Computed values

bixbyite indium oxide [Ia-3], Nb-on-In substitution, charge +2, on the In site with 6 O at 2.13 to 2.23 Å, atom: In with 6 O at 2.15 to 2.32 Å, 3.4 Å from the defect by r2SCAN ΔSCF (remark: such values missed their lab check, which had only other elements) → In 3d core-level shift relative to the same site in the perfect crystal 0.83 eV, In 3d XPS chemical shift vs. the mean of all indium sites in the defect-free crystal 0.79 eV, In 3d initial-state CLS vs. the equivalent site in defect-free bulk 0.85 eV, ΔE_B(In 3d) due to final-state effects (vs. the same site in the pristine host) -0.02 eV
amorphous InGaZnO4 (cooled at 3 K/ps), In atom (with a share of the trapped electrons; neighbours O at 2.09, 2.20, 2.37 and 2.59 Å; nearest metal Ga at 2.75 Å; 2.71 Å from the defect) at interstitial H (charge -1; as a hydroxyl; nearest metals Zn at 2.2 Å, In at 2.6 Å, Ga at 2.6 Å, In at 2.7 Å and In at 2.8 Å) by HSE06 ΔSCF on r2SCAN geometries (remark: not checked against measurements; a learned potential made the glass; metals trap two of the electrons, and in HSE06 such forms are almost never as stable as charge +1; includes a lasting rearrangement of the glass; without the cell's charged background, about 0.2 eV higher per unit of positive charge) → E_B(In 3d) − ⟨E_B(In 3d, defect-free film)⟩ -0.48 eV